Simulation summary

orthorhombic BaY2S4 (space group Cmcm) was studied in r2SCAN+rVV10, where its average QTAIM atomic volume of Ba equals 25.7 Å3, its average QTAIM atomic volume of Y equals 14.5 Å3 and its average QTAIM atomic volume of S equals 31.2 Å3. trigonal NiGaTeO6 (space group P-31c) was studied in r2SCAN+U, where its average QTAIM atomic volume of Ni equals 9.0 Å3, its average QTAIM atomic volume of Ga equals 6.9 Å3, its average QTAIM atomic volume of Te equals 8.5 Å3 and its average QTAIM atomic volume of O equals 11.9 Å3. La5As2O10Cl (space group C2/m) was studied in r2SCAN, where its average QTAIM atomic volume of La equals 19.1 Å3, its average QTAIM atomic volume of As equals 15.3 Å3, its average QTAIM atomic volume of O equals 14.7 Å3 and its average QTAIM atomic volume of Cl equals 29.8 Å3. tetragonal La5AuSe8 (space group I-4) was studied in r2SCAN+rVV10, where its average QTAIM atomic volume of La equals 21.3 Å3, its average QTAIM atomic volume of Au equals 24.2 Å3 and its average QTAIM atomic volume of Se equals 29.6 Å3. double perovskite NiMnIn2O6 was studied in r2SCAN+U, where its average QTAIM atomic volume of Ni equals 8.4 Å3, its average QTAIM atomic volume of Mn equals 6.6 Å3, its average QTAIM atomic volume of In equals 11.3 Å3 and its average QTAIM atomic volume of O equals 11.1 Å3. Within r2SCAN+rVV10, orthorhombic USCl9 (space group P2_12_12_1) is found to have an average QTAIM atomic volume of U of 17.2 Å3, an average QTAIM atomic volume of S of 13.8 Å3 and an average QTAIM atomic volume of Cl of 30.7 Å3. Within r2SCAN, tetragonal ScMn2B2 (space group I4/mmm) is found to have an average QTAIM atomic volume of Sc of 9.6 Å3, an average QTAIM atomic volume of Mn of 11.2 Å3 and an average QTAIM atomic volume of B of 11.4 Å3. Within r2SCAN, orthorhombic TiPt2Ga2 (space group Pmmn) is found to have an average QTAIM atomic volume of Ti of 9.9 Å3, an average QTAIM atomic volume of Pt of 22.8 Å3 and an average QTAIM atomic volume of Ga of 14.0 Å3. orthorhombic Mo3Ir5 (space group Amm2) was studied in r2SCAN, where its average QTAIM atomic volume of Mo equals 12.2 Å3 and its average QTAIM atomic volume of Ir equals 15.9 Å3. Within r2SCAN, tetragonal La2Pd3Al4Ge (space group P-4m2) is found to have an average QTAIM atomic volume of La of 22.2 Å3, an average QTAIM atomic volume of Pd of 29.2 Å3, an average QTAIM atomic volume of Al of 10.2 Å3 and an average QTAIM atomic volume of Ge of 25.7 Å3. Within r2SCAN, SrLa3Au4 (space group P4/mmm) is found to have an average QTAIM atomic volume of Sr of 19.0 Å3, an average QTAIM atomic volume of La of 22.8 Å3 and an average QTAIM atomic volume of Au of 32.1 Å3. tetragonal LaCoGaN (space group P4/nmm) was studied in r2SCAN, where its average QTAIM atomic volume of La equals 20.3 Å3, its average QTAIM atomic volume of Co equals 14.2 Å3, its average QTAIM atomic volume of Ga equals 15.3 Å3 and its average QTAIM atomic volume of N equals 14.9 Å3. monoclinic Mn2Cr(PO4)3 (space group C2/c) was studied in r2SCAN+U, where its average QTAIM atomic volume of Mn equals 7.8 Å3, its average QTAIM atomic volume of Cr equals 8.8 Å3, its average QTAIM atomic volume of P equals 2.8 Å3 and its average QTAIM atomic volume of O equals 14.6 Å3. monoclinic C5H3NOS (space group P2_1/c) was studied in r2SCAN+rVV10, where its average QTAIM atomic volume of C equals 10.2 Å3, its average QTAIM atomic volume of H equals 5.0 Å3, its average QTAIM atomic volume of O equals 16.3 Å3, its average QTAIM atomic volume of N equals 23.2 Å3 and its average QTAIM atomic volume of S equals 24.9 Å3. Be3Mn4Si3O12Se (space group P-43n) was studied in r2SCAN+U, where its average QTAIM atomic volume of Be equals 1.4 Å3, its average QTAIM atomic volume of Mn equals 12.9 Å3, its average QTAIM atomic volume of Si equals 2.8 Å3, its average QTAIM atomic volume of O equals 15.7 Å3 and its average QTAIM atomic volume of Se equals 39.1 Å3. Zr6Ru5Pd (space group Immm) was studied in r2SCAN, where its average QTAIM atomic volume of Zr equals 13.3 Å3, its average QTAIM atomic volume of Ru equals 21.9 Å3 and its average QTAIM atomic volume of Pd equals 20.7 Å3.